Computed values

Formula	Symmetry	Case	Theory	Density of states within about 0.4 eV of the Fermi energy [states/eV per atom]
MgZr2In5	Pbam, orthorhombic	Cd dopant on an In site (Cd(In)) (site 2 of 3), 1 of 20 replaced	HSE12s	0.316